Formula, Space group, Theory, Electrons' distance to the next band at their edge [eV], Density-of-states mass of the holes [mₑ], Hole mass in the lightest direction [mₑ], Hole mass in the heaviest direction [mₑ], Holes' distance to the next band at their edge [eV], "Electrons' least distance to the next band, among the states near their edge [eV]"
Li₈CeO₆, "R3̄, #148", r2SCAN, 0.31, 8.70, 2.54, 2.98, 0.24, 0.21